SnHf$_{3}$Te$_{8}$ [P$\bar{3}$m1] / r2SCAN+rVV10 / theoretical band gap E$_{g}$: 0.00 eV
Co$_{3}$Gd$_{2}$Si$_{5}$ [Ibam] / PBE+U / largest local spin magnetic moment μ$_{spin}$: 6.890 μB
GaTe, sheet, +3% uniaxial strain in its plane, at right angles to a shortest lattice vector, other dimensions held / PBEsol / minimum optical phonon frequency ω$_{min}$ at the Γ point (imaginary modes negative): 42.54 cm^-1
AgLiO [F$\bar{4}$3m] / SevenNet-0 (machine-learned potential) / minimum optical phonon frequency ω$_{min}$ at the Γ point (imaginary modes negative): 123.2 cm^-1
NiAs-type CrTe [P63/mmc], +0.75% shear strain between [11-20] and [0001] / PBE / magnetic moment: 1.92 μB per atom [lab value: unstrained CrTe (P63/mmc): saturation moment per atom = 1.25 μB]
In$_{2}$ClBr [Amm2] / PBEsol / theoretical min. direct gap: 1.076 eV
SnSeS, sheet / RPBE (remark: doubtful) / conduction band minimum below the vacuum level: 5.15 eV
TiSiC$_{2}$ [P3m1], +1.2% biaxial strain in the (0001) plane / WC / theoretical band gap E$_{g}$: 1.14 eV
Bi$_{4}$Sb$_{2}$Te$_{9}$ [C2/m] / PBE+D3(BJ) / min. Bi–1NN distance: 3.063 Å / maximum distance from Bi to its first-shell neighbors: 3.243 Å
NbAuNa$_{2}$O$_{4}$ [P$\bar{6}$m2] / PBEsol / theoretical band gap E$_{g}$: 0.00 eV
AuKBrI [R3m], at 1.5 GPa / PBE (remark: doubtful) / lattice constant c: 20.14 Å
body-centered cubic titanium / PBE / density of electronic states g(E) within roughly 0.2 eV on either side of the Fermi level: 2.322 states/eV per atom / ⟨v$_{F}$⟩: 2.970 10⁵ m/s